monoclinic NaSn2 (space group C2/m, monoclinic), Va_Sn^{0} defect (site 5 of 5), Na-rich environment, 24 atoms per supercell | r2SCAN+SOC (remark: doubtful: it includes the strain energy of another functional's geometry) | defect formation energy 1.1 eV
trigonal STeTi (space group P3m1, trigonal), Te_S^{0} defect, 27-site supercell, all Δμ = 0 relative to the elemental phases | DFT-LDA (remark: doubtful: it includes the strain energy of another functional's geometry) | defect formation energy 1.6 eV